{"formula": "amorphous indium gallium zinc oxide with an atomic ratio of In:Ga:Zn = 1:2:1", "case": "O atom (bonded to 2 Ga and 2 Zn; 3.03 Å from the defect) at an O vacancy (charge +2; the missing O was bonded to 1 In, 2 Ga and 1 Zn; nearest metals Ga at 2.4 Å, Zn at 2.5 Å, In at 2.5 Å, Ga at 2.8 Å and Ga at 3.6 Å)", "xc": "HSE06 on r²SCAN geometries", "remark": "such values missed their lab check; a learned potential made the glass", "electric quadrupole coupling constant C_Q of the O-17 nucleus [MHz]": 2.62}
{"formula": "a-GaZnO (Ga:Zn = 1:1)", "case": "O atom (bonded to 2 Ga and 1 Zn; 2.51 Å from the defect) at an O vacancy (charge 0; the missing O was bonded to 2 Ga and 2 Zn; nearest metals Ga at 1.4 Å, Ga at 1.6 Å, Zn at 2.3 Å, Zn at 2.8 Å and Zn at 2.9 Å)", "xc": "HSE06 on r²SCAN geometries", "remark": "such values missed their lab check; a learned potential made the glass", "electric quadrupole coupling constant C_Q of the O-17 nucleus [MHz]": 5.48}
{"formula": "amorphous indium gallium zinc oxide with an atomic ratio of In:Ga:Zn = 1:3:2", "case": "O atom (bonded to 3 Zn; to 1 Ga and 3 Zn without the defect; 2.33 Å from the defect) at an O vacancy (charge +2; the missing O was bonded to 1 Ga and 2 Zn; nearest metals Zn at 2.4 Å, Zn at 2.6 Å, Ga at 2.8 Å, Ga at 3.4 Å and Ga at 3.4 Å)", "xc": "LAK on r²SCAN geometries", "remark": "such values missed their lab check; a learned potential made the glass", "electric quadrupole coupling constant C_Q of the O-17 nucleus [MHz]": 5.17}
{"formula": "amorphous Ga-Zn oxide (Ga:Zn = 1:2)", "case": "O atom (neighbours Ga at 1.82 Å (which has 4 O), Zn at 2.00 Å (4 O), Zn at 2.09 Å (5 O), Ga at 2.14 Å (5 O); 3.15 Å from the defect) at an O vacancy holding two H (charge 0; as two H on metals; the missing O was bonded to 2 Ga and 1 Zn; nearest metals Ga at 1.8 Å, Zn at 2.0 Å, Zn at 2.5 Å, Zn at 2.6 Å and Zn at 3.5 Å)", "xc": "DFT-r2SCAN", "remark": "such values missed their lab check; a learned potential made the glass; includes a lasting rearrangement of the glass", "electric quadrupole coupling constant C_Q of the O-17 nucleus [MHz]": -2.99, "quadrupolar asymmetry": 0.21}
{"formula": "amorphous InGaZnO4 of low density (5.24 g/cm³)", "case": "O atom (bonded to 2 In and 2 Zn; 3.82 Å from the defect) at an O vacancy (charge 0; the missing O was bonded to 1 In, 1 Ga and 1 Zn; nearest metals Ga at 1.5 Å, In at 1.9 Å, Zn at 3.0 Å, Zn at 3.4 Å and Zn at 3.7 Å)", "xc": "HSE06 on r²SCAN geometries", "remark": "such values missed their lab check; a learned potential made the glass", "electric quadrupole coupling constant C_Q of the O-17 nucleus [MHz]": 3.73}
{"formula": "amorphous In-Ga-Zn oxide (In:Ga:Zn = 3:1:2)", "case": "O atom (bonded to 2 Ga and 1 Zn at 1.83 to 1.96 Å), defect-free, quenched sample 1", "xc": "DFT-r2SCAN", "remark": "such values missed their lab check; a learned potential made the glass", "electric quadrupole coupling constant C_Q of the O-17 nucleus [MHz]": 5.35, "quadrupolar asymmetry": 0.19}
{"formula": "a-InZnO (In:Zn = 1:1)", "case": "O atom (bonded to 2 In and 2 Zn at 1.95 to 2.18 Å), melt-quench model no. 4, without defects", "xc": "DFT-r2SCAN", "remark": "such values missed their lab check; a learned potential made the glass; the sign means little, as η is near 1", "electric quadrupole coupling constant C_Q of the O-17 nucleus [MHz]": -1.51, "quadrupolar asymmetry": 0.96}
{"formula": "amorphous In-Ga-Zn oxide (In:Ga:Zn = 2:1:3)", "case": "O atom (bonded to 2 In, 1 Ga and 1 Zn; 3.06 Å from the defect) at an O vacancy (charge +2; the missing O was bonded to 1 In, 1 Ga and 2 Zn; nearest metals Zn at 2.1 Å, Zn at 2.2 Å, In at 2.4 Å, Ga at 2.5 Å and In at 3.0 Å)", "xc": "DFT-r2SCAN", "remark": "such values missed their lab check; a learned potential made the glass", "electric quadrupole coupling constant C_Q of the O-17 nucleus [MHz]": 3.22, "quadrupolar asymmetry": 0.38}
{"formula": "amorphous indium gallium zinc oxide with an atomic ratio of In:Ga:Zn = 1:1:2", "case": "O atom (neighbours Ga at 1.95 Å (which has 4 O), Zn at 2.05 Å (4 O), Ga at 2.14 Å (3 O), Ga at 2.19 Å (5 O); 2.92 Å from the defect) at an O vacancy (charge 0; the missing O was bonded to 2 Ga and 1 Zn; nearest metals Ga at 1.5 Å, Ga at 1.8 Å, Ga at 3.2 Å, Zn at 3.3 Å and Zn at 3.4 Å)", "xc": "DFT-r2SCAN", "remark": "such values missed their lab check; a learned potential made the glass; includes a lasting rearrangement of the glass; the sign means little, as η is near 1", "electric quadrupole coupling constant C_Q of the O-17 nucleus [MHz]": -1.70, "quadrupolar asymmetry": 0.90}
{"formula": "a-GaZnO (Ga:Zn = 5:1)", "case": "O atom (bonded to 3 Ga; 3.48 Å from the defect) at an O vacancy (charge 0; the missing O was bonded to 3 Ga; nearest metals Ga at 1.4 Å, Ga at 1.5 Å, Ga at 2.1 Å, Ga at 3.2 Å and Ga at 3.3 Å)", "xc": "DFT-r2SCAN", "remark": "such values missed their lab check; a learned potential made the glass; the sign means little, as η is near 1", "electric quadrupole coupling constant C_Q of the O-17 nucleus [MHz]": 4.00, "quadrupolar asymmetry": 0.94}
{"formula": "a-InGaO (In:Ga = 3:1)", "case": "O atom (bonded to 2 In and 1 Ga; 3.86 Å from the defect) at an O vacancy holding two H (charge 0; as two H on metals; the missing O was bonded to 1 In and 2 Ga; nearest metals Ga at 1.8 Å, In at 2.2 Å, Ga at 2.5 Å, Ga at 2.9 Å and Ga at 3.5 Å)", "xc": "DFT-r2SCAN", "remark": "such values missed their lab check; a learned potential made the glass", "electric quadrupole coupling constant C_Q of the O-17 nucleus [MHz]": 4.83, "quadrupolar asymmetry": 0.54}
{"formula": "a-InZnO (In:Zn = 2:1)", "case": "O atom (bonded to 2 In and 1 Zn; to 3 In and 1 Zn without the defect; 3.19 Å from the defect) at an O vacancy (charge 0; the missing O was bonded to 3 In and 1 Zn; nearest metals In at 1.7 Å, Zn at 1.8 Å, In at 2.2 Å, In at 3.0 Å and In at 3.3 Å)", "xc": "DFT-r2SCAN", "remark": "such values missed their lab check; a learned potential made the glass; it may ionize in a larger cell", "electric quadrupole coupling constant C_Q of the O-17 nucleus [MHz]": -1.49, "quadrupolar asymmetry": 0.69}